Within r2SCAN+rVV10, MoScN3 (#40) (+4.5% biaxial (100) strain at constant perpendicular cell length) is found to have an E(ε) − E(0) of 41.50 meV/atom and an avg. in-plane stress (+ = tension) of 9.921 GPa. Within CHGNet 0.3.0 (machine-learned potential), NbYO4 (#13) (uniaxial [100] strain of +2.4%, laterally clamped) is found to have an E(ε) − E(0) of 5.517 meV/atom and a tension-positive uniaxial stress of 5.656 GPa. Al3P2As (#119) (+1.5% biaxial (001) strain at constant perpendicular cell length) was studied in GFN1-xTB (tight binding), where its E(ε) − E(0) equals 4.468 meV/atom and its avg. in-plane stress (+ = tension) equals 2.133 GPa. Within EAM (force field), D019 WCo3 (P63/mmc) (+1.5% biaxial strain in the (10-10) plane) is found to have an E(ε) − E(0) of -54.83 meV/atom and an avg. in-plane stress (+ = tension) of -5.408 GPa. Within MACE-MPA-0+D3(BJ) (machine-learned potential), Ga7InSe6S2 (#156) (uniaxial strain ε = +1% along [11-20]) is found to have an E(ε) − E(0) of 0.548 meV/atom and a tension-positive uniaxial stress of 0.706 GPa. SnSr2O2SeS (#8) ((100)-plane biaxial strain: -0.5%) was studied in DFT-r2SCAN, where its E(ε) − E(0) equals 0.394 meV/atom and its avg. in-plane stress (+ = tension) equals -0.612 GPa. CuPt-ordered Ga0.5Al0.5As ((0001)-plane biaxial strain: -0.75%) was studied in GFN1-xTB (tight binding), where its E(ε) − E(0) equals 1.051 meV/atom and its avg. in-plane stress (+ = tension) equals -0.971 GPa. ZnMg2O3 (#139) (uniaxial [001] strain of +1.6%, laterally clamped) was studied in PET-OMat-S+D3(BJ) (machine-learned potential), where its E(ε) − E(0) equals 2.051 meV/atom and its tension-positive uniaxial stress equals 4.131 GPa. Within DFT-PBEsol, Ba2AuP (Fm-3m) (-1.5% biaxial strain in the (111) plane) is found to have an E(ε) − E(0) of 3.304 meV/atom and an avg. in-plane stress (+ = tension) of -1.236 GPa. Within PET-OMat-S (machine-learned potential), AgP2 (#14) ((100)-plane biaxial strain: -1%) is found to have an E(ε) − E(0) of 1.355 meV/atom and an avg. in-plane stress (+ = tension) of -1.193 GPa. Within DFT-PBEsol, TiZn6O8 (#225) (uniaxial strain ε = -0.75% along [111]) is found to have an E(ε) − E(0) of 0.326 meV/atom and a tension-positive uniaxial stress of -1.351 GPa. Within EAM (force field), Al3CuNiCo (#156) ((11-20)-plane biaxial strain: +1.6%) is found to have an E(ε) − E(0) of 2.765 meV/atom and an avg. in-plane stress (+ = tension) of 1.903 GPa. Within rev-vdW-DF2, 2H-WSe2 (uniaxial strain ε = +1.5% along [11-20]) is found to have an E(ε) − E(0) of 2.458 meV/atom and a tension-positive uniaxial stress of 2.562 GPa. Within CHGNet 0.3.0+D3(BJ) (machine-learned potential), SC16 GaAs (#205) (+2.25% biaxial (111) strain at constant perpendicular cell length) is found to have an E(ε) − E(0) of 7.290 meV/atom and an avg. in-plane stress (+ = tension) of 1.958 GPa. Within GFN1-xTB (tight binding), ordered Ge0.25Si0.75 (#59) ((001)-plane biaxial strain: -1.5%) is found to have an E(ε) − E(0) of 4.042 meV/atom and an avg. in-plane stress (+ = tension) of -1.935 GPa. BeMgGe2P4 (#82) (-3.6% biaxial (001) strain at constant perpendicular cell length) was studied in vdW-DF3-opt2, where its E(ε) − E(0) equals 29.39 meV/atom and its avg. in-plane stress (+ = tension) equals -7.141 GPa. Within DFT-PBEsol, AlBN2 (#26) ((100)-plane biaxial strain: -1.2%) is found to have an E(ε) − E(0) of 4.988 meV/atom and an avg. in-plane stress (+ = tension) of -8.240 GPa. Within DFT-r2SCAN, ordered Mg0.8Zn0.2O (#87) ((100)-plane biaxial strain: +1%) is found to have an E(ε) − E(0) of 1.838 meV/atom and an avg. in-plane stress (+ = tension) of 3.314 GPa. Within Stillinger-Weber (force field), Hg2Zn2SeTe3 (#156) ((10-10)-plane biaxial strain: -0.8%) is found to have an E(ε) − E(0) of 0.893 meV/atom and an avg. in-plane stress (+ = tension) of -0.606 GPa. Within DFT-r2SCAN, ZnBeTe2 (#160) ((0001)-plane biaxial strain: +1.5%) is found to have an E(ε) − E(0) of 4.040 meV/atom and an avg. in-plane stress (+ = tension) of 1.698 GPa. ordered Sn0.9Si0.1 (#160) ((0001)-plane biaxial strain: +1%) was studied in PET-MAD-S 1.6 (machine-learned potential), where its E(ε) − E(0) equals 1.821 meV/atom and its avg. in-plane stress (+ = tension) equals 0.851 GPa. wurtzite AlP (P63mc) (+2% biaxial strain in the (0001) plane) was studied in DFT-PBEsol, where its E(ε) − E(0) equals 9.336 meV/atom and its avg. in-plane stress (+ = tension) equals 3.571 GPa. Within MS-B86bl, BiLu2SbO6 (#146) ((0001)-plane biaxial strain: -0.5%) is found to have an E(ε) − E(0) of 0.568 meV/atom and an avg. in-plane stress (+ = tension) of -0.579 GPa. Within DFT-PBEsol, BaAg2SiS2Te2 (C2) (+1.6% biaxial strain in the (001) plane) is found to have an E(ε) − E(0) of 1.624 meV/atom and an avg. in-plane stress (+ = tension) of 0.617 GPa.